DFT results

tetragonal Co2FeTi3 [P4/mmm, tetragonal]
functional: r²SCAN
Fe magnetic moment: 1.48 μB
Co magnetic moment: 1.38 μB

CeMgPd5P2 [P4/mmm]
functional: r²SCAN
Ce magnetic moment: 0.91 μB

monoclinic PuNpSr2O6 [P2_1/c, monoclinic]
functional: r2SCAN+U
Np magnetic moment: 2.61 μB
Pu magnetic moment: 3.59 μB

cubic MgSr3O [Pm-3m, cubic]
functional: r2SCAN+rVV10
Mg magnetic moment: 0.08 μB

rhombohedral NpKS2 [R-3m, rhombohedral]
functional: r2SCAN+rVV10
Np magnetic moment: 3.67 μB
S magnetic moment: -0.03 μB

Cs6NpO6 [R-3]
functional: r2SCAN+U
Np magnetic moment: 1.09 μB
O magnetic moment: -0.05 μB

rhombohedral Mn3CoMgO8 [R-3m, rhombohedral]
functional: r2SCAN+U
Co magnetic moment: -2.63 μB
Mn magnetic moment: 2.69 μB

tetragonal CoZr4Ge [P4/mcc, tetragonal]
functional: r²SCAN
Zr magnetic moment: -0.05 μB
Co magnetic moment: 0.49 μB

monoclinic ZrBi2Rb3Te6 [C2/m, monoclinic]
functional: r2SCAN+rVV10
Bi magnetic moment: 0.06 μB
Zr magnetic moment: 0.57 μB

rhombohedral BaMn3B4O12 [R32, rhombohedral]
functional: r2SCAN+U
Mn magnetic moment: 3.21 μB

trigonal TiNpCaO6 [P-31c, trigonal]
functional: r²SCAN
Np magnetic moment: 1.01 μB
O magnetic moment: -0.04 μB

tetragonal PuNpLi2N4 [I-4m2, tetragonal]
functional: r²SCAN
Np magnetic moment: 1.31 μB
Pu magnetic moment: 3.42 μB

monoclinic Na2O2Cl [C2/m, monoclinic]
functional: r²SCAN
O magnetic moment: 0.32 μB

Bi2MgCrO6 [P-1]
functional: r2SCAN+U
Cr magnetic moment: 1.74 μB

monoclinic Mn2KCl6 [C2/m, monoclinic]
functional: r2SCAN+U+rVV10
Mn magnetic moment: 4.17 μB

tetragonal AlMnNi2 [I4/mmm, tetragonal]
functional: r²SCAN
Ni magnetic moment: 0.64 μB
Mn magnetic moment: 3.62 μB
Al magnetic moment: -0.04 μB

orthorhombic Pt3NiFe2 [Cmmm, orthorhombic]
functional: r²SCAN
Fe magnetic moment: 3.41 μB
Ni magnetic moment: 0.94 μB

trigonal RuTiCaO6 [P-3, trigonal]
functional: r²SCAN
Ru magnetic moment: 1.08 μB

FePt3O8 [P63mc]
functional: r²SCAN
Fe magnetic moment: 3.70 μB
Pt magnetic moment: -0.07 μB

C12H8Br2N4Ni [Fdd2]
functional: r2SCAN+rVV10
Ni magnetic moment: 1.54 μB
Br magnetic moment: 0.12 μB

orthorhombic NiPd(NH3)4(C2O4)2·4H2O [I222, orthorhombic]
functional: r2SCAN+U+rVV10
Ni magnetic moment: 1.72 μB

rhombohedral Ni8MnMg3 [R3m, rhombohedral]
functional: r²SCAN
Mn magnetic moment: 4.04 μB

orthorhombic GdClF2 [Cmcm, orthorhombic]
functional: r²SCAN
Gd magnetic moment: 6.89 μB

tetragonal InFe4Ti5 [P4/mmm, tetragonal]
functional: r²SCAN
In magnetic moment: 0.03 μB